Computed values

PW91 gives Mo (Im-3m) a density of states within about 0.2 eV of the Fermi level of 0.622 states/eV per atom and a mean Fermi velocity of 8.061 10⁵ m/s.
PBEsol gives Nb2CN (R-3m) a density of states within about 0.2 eV of the Fermi level of 0.311 states/eV per atom and a mean Fermi velocity of 7.239 10⁵ m/s.
LDA predicts that the LaNiBN(100) surface (P4/nmm) (t_film = 3.7 Å) has a density of states within about 0.2 eV of the Fermi level of 0.548 states/eV per atom.
PBEsol gives the AgMg3(0001) surface (P6_3/mmc) (t_film = 4.9 Å) a density of states within about 0.2 eV of the Fermi level of 0.565 states/eV per atom.
LDA gives the (001) surface of rock-salt HfC (Fm-3m) (4.6 Å film) a density of states within about 0.2 eV of the Fermi level of 0.132 states/eV per atom.
PW91 predicts that a (001) film of NiSi (about 8 Å thick) has a density of states within about 0.2 eV of the Fermi level of 0.436 states/eV per atom.
PBEsol gives a (001) film of NiGe (about 9 Å thick) (remark: doubtful) a density of states within about 0.2 eV of the Fermi level of 0.490 states/eV per atom.
PBE predicts that the alpha-Ti2O3(0001) surface (t_film = 7.0 Å) has a density of states within about 0.2 eV of the Fermi level of 1.263 states/eV per atom.
PBE gives a (100) slab of Ta2Ga3 (around 10 Å thick, {310} surface in the parent cubic setting, substitutional Zn on the outermost Ga sites) a density of states within about 0.2 eV of the Fermi level of 0.509 states/eV per atom.
LDA predicts that the ordered In0.25Al0.75As(100) surface (I4/mmm) (t_film = 13.4 Å) has a density of states within about 0.2 eV of the Fermi level of 0.533 states/eV per atom.
WC predicts that the hexagonal PdTe(11-20) surface (t_film = 10.5 Å) has a density of states within about 0.2 eV of the Fermi level of 0.572 states/eV per atom.
rev-vdW-DF2 predicts that a 2D slab of TaWS4 (Cm) (2L) has a density of states within about 0.2 eV of the Fermi level of 0.391 states/eV per atom.
PBE+D3 gives the LiAuCuIn(110) surface (F-43m) (t_film = 8.8 Å) a density of states within about 0.2 eV of the Fermi level of 0.384 states/eV per atom.
RPBE predicts that the HfTiCu2Ge2(100) surface (I4mm) (t_film = 5.5 Å) has a density of states within about 0.2 eV of the Fermi level of 0.779 states/eV per atom.
rev-vdW-DF2 gives a 2D slab of WMo3SeTe7 (Pm) (2L) a density of states within about 0.2 eV of the Fermi level of 0.304 states/eV per atom.
PBEsol gives the Hf5C2N3(100) surface (R-3m) (t_film = 8.3 Å) a density of states within about 0.2 eV of the Fermi level of 0.464 states/eV per atom.